Simulation summary

Task: estimate the r2SCAN on r2SCAN+rVV10 geometries result for a surface Al atom (bonded to 3 O, and to Cl of the adsorbate; 0.5 Å above the adsorbate-free surface's top heavy atom; one of 2 alike) beside the adsorbed product of the step HfCl3* → HfCl2* + Cl* (earlier: HfCl4 dissociates at its bond to Cl) on bare α-Al2O3(0001) (coverage 0.73 per nm²) (remark: the product may have lower forms).
Answer: ground-state q_Bader(Al) 2.47 e, Bader atomic charge q(Al) in the core-hole final state, hole charge counted 2.89 e and peak-to-peak variation of the initial-state aluminum 2p3/2 shift among like atoms 0.51 eV